Computed values

glassy InGaZnO4, In atom (with a share of the trapped electrons; neighbours O at 2.21 and 2.41 Å; nearest metal Zn at 3.42 Å; 3.1 Å from the defect) at interstitial H (charge -1; as a hydroxyl; nearest metals Ga at 2.4 Å, In at 2.5 Å, In at 2.7 Å, In at 2.9 Å and In at 3.1 Å) / r2SCAN (remark: such values missed their lab check, which had only other elements; a learned potential made the glass; metals trap two of the electrons, and in HSE06 such forms are almost never as stable as charge +1; includes a lasting rearrangement of the glass) / QCC C_Q for In-115: -306 MHz / quadrupolar asymmetry: 0.56
α-cristobalite SiO2(101) with a single-silanol density of 4.9 nm⁻², band of the symmetric Ru-C stretch of CH bonded to two C and Ru (one mode per cell) at the reacting site after the step O-H* + RuCp2 → O-Ru(C5H5)* + CpH, cell covering 1.6 square nanometres / rev-vdW-DF2 (remark: such values missed their lab check in r2SCAN+rVV10; the product may have lower forms; less sure, as it couples to atoms that were held) / wave number (harmonic): 421 cm-1